A neutral Si atom on Ge's site in Ge(001)-(2×1):H (1.28 nm² surface cell) was studied in RPBE//r2SCAN+rVV10 (remark: r2SCAN+rVV10 missed its lab check), where its segregation energy from the ninth atomic layer to the sixth atomic layer (negative if favourable) equals 0.00 eV.
Within r2SCAN+rVV10, a neutral P atom on Si's site in biaxially strained H-covered Si(001)-(2×1), ε = +3.0% (2.51 nm² surface cell) (remark: this method missed its lab check) is found to have a segregation energy from the ninth atomic layer to the sixth atomic layer (negative if favourable) of -0.03 eV and a segregation energy from the ninth atomic layer to the top atomic layer, with that site's H gone to the gas as ½ H2 (negative if favourable) of -0.45 eV.